We ran DFT-r2SCAN on AgB4O6F (space group C2) and found that its maximum Pockels coefficient r<sub>max</sub> is 1.38 pm/V, its maximum electro-optic figure of merit n³r is 6.02 pm/V and its maximum electro-optic figure of merit n³r/ε (ε along the field) is 1.14 pm/V.

When PbYCuS<sub>3</sub> (space group No. 62) is calculated with DFT-r2SCAN, the heat capacity per unit mass at constant volume and 298 K is 0.308 J/(g K).

When In2GeS4 (space group Pnma) (at 600 K) is calculated with DFT-r2SCAN, the v<sub>median</sub> of heat carriers along the axis of largest κ is 1.4 km s⁻¹ and the median relaxation time of heat-carrying phonons along the highest-κ direction is 3.5 ps.

When electrons in CdZnSn2Sb4 (space group I-4) is calculated with r2SCAN+SOC (remark: The undoped crystal's own electrons and holes change the coefficient by 10 μV/K or more up to 10¹⁸ per cm³ at 300 K, up to 10¹⁹ at 600 K and up to 10¹⁹ at 900 K, and the second set's often at heavier doping and lower temperature too. Those values hang on the gap, and on giving electrons and holes the same relaxation time. r2SCAN usually makes a gap too narrow), the maximum S²σ/τ at 300 K is 8.1 ×10¹⁰ W/(m K² s), the maximum S²σ/τ at 600 K is 28 ×10¹⁰ W/(m K² s) and the maximum S²σ/τ at 900 K is 52 ×10¹⁰ W/(m K² s).